{"formula": "monoclinic Al7 B1 N8", "sg": "Cm", "case": "Cl_i, an ordered alloy", "xc": "hybrid DFT (HSE06)", "remark": "a lower state may be missing; the guest may have taken a host atom's site; this method missed its lab check", "highest stable charge state [e]": 3}
{"formula": "bare TiN(100) surface", "case": "reaction MoOF4 → MoOF3* + F* at a full inhibitor layer of butanethiol (bound by BuSH → C4H9S* + ½ H2; 5.6 per nm²), 1.78 nm² cell", "xc": "rev-vdW-DF2//r2SCAN+rVV10", "remark": "not checked against measurements; other bonds change too; the inhibitors move aside, over an unknown barrier; the reference layer relaxed to a lower form; the top may be a constrained point on the way into the layer", "apparent barrier (transition state vs. separated reactants) [eV]": 0.91, "ΔE‡ shift of the TS level by the inhibitor (inhibited − uninhibited, best site on each) [eV]": 4.16}
{"formula": "α-cristobalite SiO2(101) with 4.9 single silanols per nm²", "case": "band of the torsion of OH bonded to Hf (one mode per cell) at the reacting site before the step Hf-O-H* + ZrCl4 → Hf-O-ZrCl3* + HCl (earlier: HfCl4 binds at O-H and loses Cl as HCl, then H2O replaces the grafted group's Cl with OH, releasing HCl (three times)), 1.6 nm² cell", "xc": "rev-vdW-DF2", "remark": "not checked against measurements; less sure, as it couples to atoms that were held", "infrared intensity per cell for polarization perpendicular to the surface [km/mol]": 17}
{"formula": "orthorhombic Ge3 Lu1 Ni1", "sg": "Cmmm", "case": "r2SCAN structure, axes c < a < b", "xc": "DFT (r2SCAN)", "areal ballistic conductance for transport normal to the (111) plane [×10¹⁵ S/m²]": 0.411}
{"formula": "dissociative ionization of gaseous ScCl2(NCO) into ScCl(NCO) + Cl⁺ + 2 e⁻ by electron impact", "xc": "B2GP-PLYP-D3(BJ)//ωB97X-D3(BJ)", "remark": "not checked against measurements", "thermochemical threshold at 0 K [eV]": 18.29}
{"formula": "vacuum-separated ZrO2 (100) slab containing 6 cation planes and constructed from the non-centrosymmetric orthorhombic structure (space group Pca2_1)", "case": "polar axis c, with 1 × (O replaced by 2 F) on each face per 26 Å² cell", "xc": "r2SCAN+rVV10", "remark": "not checked against measurements; the k-mesh can miss a band edge", "electron affinity from the bulk CBM, averaged over both surfaces [eV]": 3.80}
{"formula": "NH2/OH/NH-terminated a-Si2N2O (1.7, 3.4 and 3.4 groups/nm², respectively)", "case": "etch step (*NH)2(*O)Si(OH) + HCl(g) → (*NH)(*O)SiCl(OH) + *NH2 (HCl breaking the Si-N back bond), at the Si that starts bonded to O at 1.62, O at 1.66, N at 1.70 and N at 1.73 Å, whose 1.73 Å bond breaks, 1.18 nm² cell", "xc": "r2SCAN+rVV10", "remark": "one patch of a glass that a learned potential made; one site of one small amorphous model; the saddle covers only a later part of the step; the surface is metastable, as it has a lower form; so low a frequency is only rough", "lower-bound value of the transition structure's imaginary frequency [cm-1]": 73}
{"formula": "gas-phase reaction TaCl3 → TaCl2 + Cl", "xc": "a collision-limit estimate on r2SCAN-D4//PBE0-D3(BJ)", "remark": "not checked against measurements; a ground state's spin is unsure", "common logarithm of an upper bound on the high-pressure-limit rate constant in s⁻¹ at 200 °C": -35.3, "common logarithm of an upper bound on the high-pressure-limit rate constant in s⁻¹ at 300 °C": -26.3, "common logarithm of an upper bound on the high-pressure-limit rate constant in s⁻¹ at 400 °C": -19.9}
{"formula": "amorphous In-Zn oxide (In:Zn = 1:3)", "case": "O atom (bonded to 1 In and 3 Zn at 2.00 to 2.20 Å), defect-free, quenched sample 2", "xc": "DFT (r2SCAN)", "remark": "such values missed their lab check; a learned potential made the glass", "¹⁷O quadrupole coupling C_Q (eQV_zz/h) [MHz]": 4.43, "ηQ": 0.13}
{"formula": "Ru(0001) (clean surface)", "case": "tetrakis(dimethylamido)hafnium adsorbed on a full inhibitor layer of 3-hexyne (bound by hexyne → C6H9* + ½ H2; 3.2 per nm²), 1.57 nm² cell, gas at 10 Pa", "xc": "transition-state theory on r2SCAN+rVV10", "remark": "not checked against measurements; with estimated vibrations", "log10 of the equilibrium fractional coverage of the molecular (non-dissociated) precursor state at 250 °C, ignoring its reactions": -7.6}
{"formula": "Si dangling bond (backed by three Si) near the interface of SiO2 on Si(001) under 1.5% biaxial tension", "case": "0.9 Å into the Si from interface 2", "xc": "DFT (r2SCAN)", "remark": "one site in one model; one charge is only metastable; the same calculation in HSE06 failed its lab check", "energy of the +1/0 charge transition level above the valence-band maximum of silicon [eV]": -0.41, "energy of the 0/-1 charge transition level above the valence-band maximum of silicon [eV]": 0.61}
{"formula": "elementary step NH3* + F* ⟶ NH2* + HF* on Ni-terminated δ-phase Ni2Si(100) (axes b < a < c)", "xc": "optB88-vdW//rev-vdW-DF2", "remark": "the same calculation in rev-vdW-DF2 missed its lab check", "barrier height from the separately adsorbed reactants [eV]": 1.20}